Simulation summary

Formula	Symmetry	Case	Theory	Result	measured
Ti3Co2Au3	P-62m	-	PET-OMAD-S (machine-learned potential)	atomic volume 14.5 Å^3/atom	-
HfZr5C3N3	Cm	-3.6% biaxial strain in the (001) plane	GGA-PBEsol	atomic volume 11.6 Å^3/atom	-
Fe4PtPd	F-43m	-	GGA-PBEsol	density of states within about 0.2 eV of the Fermi energy 0.734 states/eV per atom; spin polarisation of the electronic states near the Fermi level -5.90 %; modulus of rigidity (Hill average) 99.52 GPa; polycrystalline Young's modulus (Hill) 258.3 GPa; elastic tensor component C$_{11}$ 321.1 GPa; elastic tensor component C$_{12}$ 158.9 GPa	-
PdPt$_2$Co	P4/mmm	-	EAM (force field)	modulus of rigidity (Hill average) 64.48 GPa; polycrystalline Young's modulus (Hill) 178.2 GPa; elastic tensor component C$_{11}$ 365.8 GPa; elastic tensor component C$_{12}$ 188.3 GPa; elastic tensor component C$_{13}$ 225.2 GPa; elastic tensor component C$_{33}$ 273.2 GPa	-
AgH2OCl	Pmma	-2% biaxial strain in the (001) plane	GGA-PBEsol	calculated lowest direct bandgap 1.429 eV	-
PdCr$_3$	Pm$\bar{3}$n	-	r²SCAN	atomic volume 12.3 Å^3/atom	-
paraelectric barium monoaluminate	-	uniaxially strained by -1.2% along [0001]	HSE	calculated lowest direct bandgap 5.754 eV; E$_{strain}$ 1.361 meV/atom; uniaxial stress (+ tensile, − compressive) -2.471 GPa	unstrained BaAl2O4 (P63): band gap = 5.8 eV (approximate)
C$_{14}$H$_{10}$N$_4$O$_4$	P$\bar{1}$	uniaxially strained by -0.8% along [100]	rVV10	conduction-band effective mass 3.65 m_e	-
Sn$_3$Nb$_2$S$_2$Se$_8$	P3m1	-	TASK	density of states within about 0.4 eV of the Fermi energy 0.281 states/eV per atom	-
PdBaF$_5$	Immm	-	r²SCAN	atomic volume 18.8 Å^3/atom	-
Zn$_6$RuIrLa$_8$	Cmmm	P = 1 GPa	r²SCAN	cell length a 7.337 Å; unit-cell parameter b 14.81 Å; c 7.334 Å; ρ$_{calc}$ 7.487 g/cm3; avg. NN distance r$_{NN}$ 3.155 Å; minimum first-shell coordination distance d$_{min}$ of Ru 3.144 Å	-
CrRbSe$_2$	C2/c	-	SevenNet-0 (machine-learned potential)	modulus of rigidity (Hill average) 4.02 GPa; polycrystalline Young's modulus (Hill) 10.76 GPa; ω$_{max}$(Γ) of the simulation cell 297.2 1/cm; Hill-averaged Poisson ratio 0.339; longitudinal sound velocity v$_l$ (polycrystalline) 2.110 km s⁻¹; aggregate shear-wave velocity V$_S$ 1.042 km s⁻¹	-
AlIn$_5$YN$_7$	R3m	ε$_{biax}$ = +2% in the (0001) plane	HSE	calculated VBM–CBM gap 1.45 eV	-
K3SbO4	P-43n	-3% biaxial strain in the (001) plane	BLYP+D3	conduction-band effective mass 0.49 m_e	-
Hg$_2$Zn$_3$MgS$_6$	P1	-	MACE-MPA-0 (machine-learned potential)	atomic volume 22.7 Å^3/atom	-
Bi$_2$SbS$_2$	C2/m	-	r²SCAN	atomic volume 29.1 Å^3/atom	-